GaN, potassium-on-gallium substitution (K_Ga), charge +1, spin 3/2, about Cs symmetry, nucleus: Ga with 4 N at 1.92 to 1.96 Å, 1.96 Å from the atom with the most spin, mean of 2 alike
functional: DD-PBE0 on HSE06 geometries
remark: a state with opposed spins is lower; the ground state is unsure; the isotropic part lacks core polarization
Fermi contact term for ⁶⁹Ga: -26.4 MHz
Ga-69 dipolar hyperfine constant A_dip (A∥ = A_iso + 2A_dip): 0.83 MHz

beta-Ga2O3 (space group C2/m), Al on Ga's site next to Be on Ga's site, charge 0, spin 1/2, on the Ga site with 4 O at a mean 1.84 Å and the Ga site with 6 O at a mean 2.00 Å, about C1 symmetry, nucleus: Ga with 6 O at 1.92 to 2.08 Å, 2.08 Å from the atom with the most spin, the lower in isotropic coupling's size of 2 such
functional: r2SCAN on HSE06 geometries
remark: the isotropic part lacks core polarization; in a test radical the isotropic part was over 25% off the all-electron value
Fermi contact term for ⁶⁹Ga: -52.9 MHz
Ga-69 dipolar hyperfine constant A_dip (A∥ = A_iso + 2A_dip): -1.19 MHz